Computed values

Within RPA+ on HSE06's orbitals, interstitial S (S(i)) diffusion in ZnSe (zinc(II) selenide) (q = 0) (remark: this method missed its lab check) is found to have a 3D migration barrier of 0.35 eV.
Interstitial Ar (Ar(i)) diffusion in TiO2 (titania) (space group I4_1/amd, no. 141) (anatase, q = 0) was studied in r²SCAN, where its 3D migration barrier equals 0.58 eV.
Within r²SCAN, interstitial Li (Li(i)) diffusion in ZrO2 (zirconium dioxide) (monoclinic, q = +1) (remark: this method missed its lab check) is found to have a migration barrier in the (1 0 0) plane of 1.11 eV.
Within r²SCAN, Va(Hf)-mediated Ta(Hf) diffusion in HfO2 (hafnia) (polar orthorhombic, q = -3) (remark: this method missed its lab check) is found to have a migration energy along the [0 0 1] direction of 2.75 eV.
Interstitial N (N(i)) diffusion in SnO2 (stannic oxide) (rutile, q = +1, unpaired electrons: 2) was studied in r²SCAN (remark: If the spin changes on the way, to 0 unpaired electrons, the barrier in r2SCAN could be as low as 1.06 eV; If the spin changes on the way, to 0 unpaired electrons, the barrier in HSE06 could be as low as 1.03 eV; this method missed its lab check), where its migration energy along the [1 -1 0] direction equals 1.34 eV.
Within HSE06 on a learned potential's paths, O vacancy hopping in double perovskite Ba2NiMoO6 (ion charge: -2, path: the easiest) is found to have an E_mig of 1.26 eV.
Within r2SCAN+rVV10 on a learned potential's paths, Se migration by the interstitial mechanism in CdInPSe (space group R3m) (path: the easiest) is found to have an E_mig of 0.71 eV.
Within r²SCAN, Va(P)-mediated As(P) diffusion in GaP (gallium(III) phosphide) (q = +1) is found to have a 3D migration barrier of 2.89 eV and an energy at the top of the highest solute-atom jump of 2.48 eV.
Within HSE06, P migration by the vacancy mechanism in InGaAs2 (ordered zinc-blende, on As's site, paired with a vacancy of As, charge +1) (remark: this method missed its lab check) is found to have a migration barrier in the (0 0 1) plane of 2.58 eV.
Interstitial Zn (Zn(i)) diffusion in MoS2 (molybdenum disulphide) (bulk 2H, q = +2) was studied in CCSD(T) embedded in RPA+ (remark: The program warned of gap_may_close; this method missed its lab check), where its migration barrier in the (0 0 1) plane equals 0.52 eV.
Within RPA+ on HSE06's orbitals, La migration by the vacancy mechanism in Al2O3 (corundum, on Al's site, paired with a vacancy of Al, charge -3) (remark: The lowest form has the vacancy as far from the guest as the definition allows, so they may repel, and be kept together only by the definition; this method missed its lab check) is found to have a 3D migration barrier of 2.83 eV.
Within r2SCAN on a learned potential's paths, interstitial Pb (Pb(i)) diffusion in tetragonal perovskite PTO (ion charge: 2, path: the easiest) is found to have an E_mig of 0.28 eV.
Within CCSD(T) embedded in RPA+, Na vacancy hopping in NaH (sodium hydride) (rock-salt, q = -1) is found to have a hopping barrier ΔE_m for the shortest site-to-site jump (3.39 Å) of 0.46 eV.
Within r²SCAN, Al migration by the vacancy mechanism in Si (diamond-cubic, on Si's site, paired with a vacancy of Si, charge 0, unpaired electrons: 1) (remark: this method missed its lab check) is found to have a 3D migration barrier of 1.59 eV.
Within HSE06 on a learned potential's paths, O vacancy hopping in monoclinic aluminium niobate (ion charge: -2, path: the easiest) is found to have an E_mig of 0.86 eV.
Interstitial N (N(i)) diffusion in ZnTe (zinc telluride) (q = 0, unpaired electrons: 1) was studied in HSE06 (remark: The search reached its limit of time before it had tried every likely hop, so a lower path is likelier than usual; this method missed its lab check), where its 3D migration barrier equals 0.87 eV.
Within r²SCAN, Va(Y)-mediated Fe(Y) diffusion in YOF (yttrium oxyfluoride) (space group R-3m, no. 166) (rhombohedral, q = -3, unpaired electrons: 5) is found to have a migration barrier in the (0 0 1) plane of 3.23 eV, an energy at the top of the highest solute-atom jump of 2.58 eV and an upper-bound migration barrier for 3D percolation of 3.82 eV.
Interstitial Ti (Ti(i)) diffusion in ZnS (zinc sulphide) (zinc-blende, q = +1, unpaired electrons: 3) was studied in HSE06 (remark: If the spin changes on the way, to 1 unpaired electrons, the barrier in r2SCAN could be as low as 1.22 eV; If the spin changes on the way, to 1 unpaired electrons, the barrier in HSE06 could be as low as 1.34 eV; this method missed its lab check), where its 3D migration barrier equals 1.52 eV.
P migration by the interstitial mechanism in SiC (4H, charge +3) was studied in RPA+ on r2SCAN's orbitals (remark: this method missed its lab check), where its migration barrier in the (0 0 1) plane equals 1.51 eV.
Within RPA+ on r2SCAN's orbitals, interstitial Au (Au(i)) diffusion in AlAs (aluminum arsenide) (q = -1) is found to have a 3D migration barrier of 0.76 eV.
Within HSE06, Cu migration by the interstitial mechanism in Ge (diamond-cubic, charge +1) (remark: The lowest form's or the saddle's largest moves, in the smaller cell and then in HSE06, add up to over 0.8 Å, so HSE06's value is less sure; In this method r2SCAN's two structures are level within 0.03 eV, so they probably aren't its own minimum and saddle, and its own barrier may be higher) is found to have a 3D migration barrier of 0.00 eV.
Within r²SCAN, interstitial Fe (Fe(i)) diffusion in BN (boron nitride) (hexagonal, q = +1, unpaired electrons: 3) (remark: this method missed its lab check) is found to have a migration barrier in the (0 0 1) plane of 0.45 eV.
Within CCSD(T) embedded in RPA+, interstitial C (C(i)) diffusion in La2O3 (lanthana) (hexagonal, q = +4) (remark: The lowest form's or the saddle's largest moves, in the smaller cell and then in HSE06, add up to over 0.8 Å, so HSE06's value is less sure; In earlier runs, with structures that HSE06 relaxed itself, its barrier was 1.57 eV, so r2SCAN's may not suit this or the later methods; this method missed its lab check) is found to have a migration barrier in the (0 0 1) plane of 1.47 eV.
Within r2SCAN on a learned potential's paths, Ca vacancy hopping in CaZrGeO5 (space group P-1, no. 2) (ion charge: 2, path: the easiest) is found to have an E_mig of 2.18 eV.
O vacancy hopping in double perovskite strontium aluminum niobate (ion charge: -2, path: the easiest) was studied in HSE06 on a learned potential's paths, where its E_mig equals 0.77 eV.
Interstitial Si (Si(i)) diffusion in Co7NiSi16 (space group Fm-3m, no. 225) (path: the easiest) was studied in r2SCAN on a learned potential's paths, where its E_mig equals 1.91 eV.
Zr vacancy hopping in Zr2Si (dizirconium silicide) (space group I4/mcm, no. 140) (path: the easiest) was studied in r2SCAN on a learned potential's paths, where its E_mig equals 1.73 eV.
Li vacancy hopping in LiF (lithium fluoride) (q = -1) was studied in RPA+ on r2SCAN's orbitals, where its hopping barrier ΔE_m for the shortest site-to-site jump (2.82 Å) equals 0.68 eV.
Ba vacancy hopping in BaGe4O9 (barium tetragermanate) (space group P321, no. 150) (ion charge: 2, path: the easiest) was studied in HSE06 on a learned potential's paths, where its E_mig equals 1.07 eV.
Va(As)-mediated S(As) diffusion in GaAs (gallium(III) arsenide) (q = -2) was studied in r²SCAN, where its 3D migration barrier equals 3.12 eV.
Zn migration by the interstitial mechanism in ZnGa2O4 (space group Imma) (charge: 2, path: the easiest) was studied in HSE06 on a learned potential's paths, where its E_mig equals 0.03 eV.
Within RPA+ on r2SCAN's orbitals, Cs vacancy hopping in CsF (cesium fluoride) (rock-salt, q = -1) is found to have a hopping barrier ΔE_m for the shortest site-to-site jump (4.25 Å) of 0.72 eV.